First-principles data

Formula & System & Method & Remark & Vertical emission energy if radiative (electron capture at charge +2) [eV] & Vertical photoionization energy (electron release from charge +1) [eV] \\
\hline
baddeleyite-type hafnium oxide & $\mathrm{Ni_{i}}$, spin magnetic moments of 0 and 1 μB in charge states +2 and +1, respectively & r²SCAN & such energies were too low in their lab check & 1.32 & 3.69 \\